Computed values

[HSE06+D3] AgIn3As2S2 (P-4m2, No. 115): atomic volume = 25.5 Å³ per atom